Computed values

Ti-site vanadium in rutile titanium dioxide (P4_2/mnm, No. 136) (charge 0, spin 1/2, about C2v symmetry, nucleus: Ti with 6 O at 1.94 to 1.98 Å, 3.58 Å from the atom with the most spin, mean of 4 alike) was studied in r²SCAN on HSE06 geometries (remark: its structure isn't quite that of the measured centre), where its spin-up minus spin-down electron count in the atom's Voronoi cell equals 0.011 electrons. The C–Nb complex (C_O–Nb_Zr) in m-zirconia (charge 0, spin 1/2, on the O site with 4 Zr at a mean 2.21 Å, about C1 symmetry, nucleus: Zr with 6 O at 2.04 to 2.29 Å and 1 C at 2.38 Å, 2.38 Å from the atom with the most spin) was studied in DD-PBE0 on HSE06 geometries (remark: this charge is never the stable one), where its spin-up minus spin-down electron count in the atom's Voronoi cell equals 0.072 electrons. The Ti–O complex (Ti_Hf–O_i) in ferroelectric orthorhombic hafnium oxide (charge +1, spin 1/2, about C1 symmetry, nucleus: Ti with 8 O at 1.91 to 2.70 Å, part of the defect, 2.16 Å from the atom with the most spin) was studied in HSE06 (remark: this charge is never the stable one; the electron may be partly the host's own), where its spin-up minus spin-down electron count in the atom's Voronoi cell equals -0.013 electrons, its site-projected net spin of s character (PAW sphere) equals -0.001 electrons, its p-orbital spin population in the atom's PAW sphere equals -0.002 electrons and its d-projected spin magnetization within the atom's PAW sphere equals -0.012 electrons. Within PBEsol on HSE06 geometries, the Mg–vacancy complex (Mg_Ga–V_As) in cubic gallium arsenide (charge +1, spin 1/2, about C3v symmetry, nucleus: Ga with 4 As at 2.45 to 2.46 Å, 7.8 Å from the atom with the most spin, mean of 6 alike) (remark: this charge is never the stable one; not fully relaxed) is found to have a spin-up minus spin-down electron count in the atom's Voronoi cell of 0.002 electrons. Within DD-PBE0 on HSE06 geometries, Y-site Cu (Cu_Y) in cubic yttrium oxide (Ia-3, No. 206) (charge +2, spin 1, on the Y site with 6 O at a mean 2.28 Å, about C1 symmetry, nucleus: Cu with 4 O at 1.85 to 1.90 Å, part of the defect, 3.05 Å from the atom with the most spin) (remark: a lower, rearranged state exists) is found to have a spin-up minus spin-down electron count in the atom's Voronoi cell of -0.004 electrons. Within DD-PBE0 on HSE06 geometries, Si-site Ta (Ta_Si) in zinc-blende SiGe (an ordered alloy, charge 0, spin 1/2, about D2d symmetry, nucleus: Si with 4 Ge at 2.39 to 2.41 Å, 3.97 Å from the atom with the most spin, mean of 8 alike) is found to have a spin-up minus spin-down electron count in the atom's Voronoi cell of 0.013 electrons. Within r²SCAN on HSE06 geometries, the Mg–Sn complex (Mg_C–Sn_C) in carbon (C) (Fd-3m, No. 227) (charge +1, spin 1/2, about Cs symmetry, nucleus: Sn with 6 C at 1.97 to 2.31 Å and 1 Mg at 2.26 Å, part of the defect, 1.99 Å from the atom with the most spin) is found to have a spin-up minus spin-down electron count in the atom's Voronoi cell of 0.009 electrons. Si-site Pt (Pt_Si) in 4H-silicon carbide (4H polytype, charge -2, spin 1, on the hexagonal site of Si, about C3v symmetry, nucleus: Si with 4 C at 1.80 to 1.90 Å, 3.1 Å from the atom with the most spin, mean of 3 alike) was studied in DD-PBE0 on HSE06 geometries (remark: the ground state is unsure), where its spin-up minus spin-down electron count in the atom's Voronoi cell equals 0.013 electrons. The Sc–vacancy complex (Sc_Al–V_N) in w-aluminum nitride (charge 0, spin 1/2, about Cs symmetry, nucleus: Al with 3 N at 1.89 to 1.92 Å, 2.99 Å from the atom with the most spin, mean of 2 alike) was studied in PBEsol on HSE06 geometries, where its spin-up minus spin-down electron count in the atom's Voronoi cell equals 0.151 electrons. Within DD-PBE0 on HSE06 geometries, Si-site Tc (Tc_Si) in alpha-quartz silica (P3_221, No. 154) (charge -1, spin 2, about C2 symmetry, nucleus: Si with 4 O at 1.57 to 1.63 Å, 3.29 Å from the atom with the most spin, mean of 2 alike) is found to have a spin-up minus spin-down electron count in the atom's Voronoi cell of 0.012 electrons. Hf on In's site next to Zn on In's site in bixbyite In2O3 (Ia-3) (charge +1, spin 1/2, on the In site with 6 O at a mean 2.19 Å and the In site with 6 O at a mean 2.19 Å, about C1 symmetry, nucleus: Hf with 6 O at 2.04 to 2.20 Å, part of the defect, 5.07 Å from the atom with the most spin) was studied in PBEsol on HSE06 geometries (remark: a lower, rearranged state exists), where its spin-up minus spin-down electron count in the atom's Voronoi cell equals -0.001 electrons. Within PBEsol on HSE06 geometries, the Te–vacancy complex (Te_P–V_Ga) in zinc-blende gallium phosphide (charge -1, spin 1/2, about Cs symmetry, nucleus: Ga with 4 P at 2.35 to 2.38 Å, 2.35 Å from the atom with the most spin) is found to have a spin-up minus spin-down electron count in the atom's Voronoi cell of 0.008 electrons. The N–N complex (N_O–N_O) in sinoite (disilicon dinitride oxide) (charge -1, spin 1/2, about Cs symmetry, nucleus: Si with 1 O at 1.62 Å and 3 N at 1.72 to 1.73 Å, 3.14 Å from the atom with the most spin, mean of 2 alike) was studied in DD-PBE0 on HSE06 geometries (remark: this charge is never the stable one), where its spin-up minus spin-down electron count in the atom's Voronoi cell equals 0.000 electrons. Substitutional Co (Co_Ge) in diamond-cubic germanium (at the measured lattice, charge -1, spin 1, about C3v symmetry, nucleus: Co with 4 Ge at 2.36 to 2.39 Å, part of the defect and with the most spin) was studied in HSE06 (remark: sensitive to the k-mesh), where its spin-up minus spin-down electron count in the atom's Voronoi cell equals 2.286 electrons, its site-projected net spin of s character (PAW sphere) equals 0.017 electrons, its p-orbital spin population in the atom's PAW sphere equals 0.047 electrons and its d-projected spin magnetization within the atom's PAW sphere equals 2.102 electrons. Within r²SCAN on HSE06 geometries, the Si–vacancy complex (Si_Hf–V_Hf) in zircon-type hafnium silicate (charge 0, spin 1, about C1 symmetry, nucleus: Hf with 8 O at 1.98 to 2.38 Å, 3.98 Å from the atom with the most spin) is found to have a spin-up minus spin-down electron count in the atom's Voronoi cell of -0.009 electrons. Co on La's site in hexagonal La2O3 (P-3m1) (charge -2, spin 1, about C1 symmetry, nucleus: La with 7 O at 2.37 to 2.71 Å and 1 Co at 3.10 Å, 3.1 Å from the atom with the most spin) was studied in HSE06, where its spin-up minus spin-down electron count in the atom's Voronoi cell equals -0.013 electrons, its p-orbital spin population in the atom's PAW sphere equals -0.001 electrons, its d-projected spin magnetization within the atom's PAW sphere equals -0.005 electrons and its f component of the site's PAW-sphere spin magnetisation equals -0.002 electrons. Se on Si's site next to Zn on Si's site in diamond cubic Si (Fd-3m) (charge +1, spin 1/2, about Cs symmetry, nucleus: Si with 4 Si at 2.36 to 2.37 Å, 3.82 Å from the atom with the most spin, mean of 2 alike) was studied in PBEsol on HSE06 geometries (remark: probably depends on the cell's size), where its spin-up minus spin-down electron count in the atom's Voronoi cell equals 0.023 electrons. Within PBEsol on HSE06 geometries, Ga-site Re (Re_Ga) in IGZO (InGaZnO4) (P2/m, No. 10) (Ga and Zn ordered in rows, charge +1, spin 3/2, about C1 symmetry, nucleus: Re with 5 O at 1.92 to 2.09 Å, part of the defect and with the most spin) is found to have a spin-up minus spin-down electron count in the atom's Voronoi cell of 1.948 electrons. The Mn–vacancy complex (Mn_Ga–V_N) in wurtzite gallium nitride (P6_3mc, No. 186) (charge 0, spin 5/2, about Cs symmetry, nucleus: Mn with 3 N at 2.06 Å, part of the defect and with the most spin) was studied in HSE06, where its spin-up minus spin-down electron count in the atom's Voronoi cell equals 4.581 electrons, its site-projected net spin of s character (PAW sphere) equals 0.034 electrons, its p-orbital spin population in the atom's PAW sphere equals 0.072 electrons and its d-projected spin magnetization within the atom's PAW sphere equals 4.256 electrons. Al-site Au (Au_Al) in α-alumina (charge +1, spin 1/2, about C1 symmetry, nucleus: Au with 6 O at 1.97 to 2.16 Å, part of the defect and with the most spin) was studied in DD-PBE0 on HSE06 geometries, where its spin-up minus spin-down electron count in the atom's Voronoi cell equals 0.416 electrons. Sn-site Ca (Ca_Sn) in tetragonal rutile tin dioxide (charge +1, spin 3/2, about Cs symmetry, nucleus: Sn with 6 O at 2.00 to 2.13 Å, 2.13 Å from the atom with the most spin) was studied in PBEsol on HSE06 geometries (remark: the ground state is unsure; not a gapped ground state in this method), where its spin-up minus spin-down electron count in the atom's Voronoi cell equals -0.006 electrons. The La–W complex (La_Zr–W_Hf) in HZO (HfZrO4) (Pc, No. 7) (polar orthorhombic phase, Hf and Zr in alternate (001) planes, charge -3, spin 1, about C1 symmetry, nucleus: Zr with 7 O at 2.06 to 2.22 Å, 3.46 Å from the atom with the most spin) was studied in HSE06, where its spin-up minus spin-down electron count in the atom's Voronoi cell equals 0.008 electrons, its site-projected net spin of s character (PAW sphere) equals 0.003 electrons and its d-projected spin magnetization within the atom's PAW sphere equals 0.005 electrons.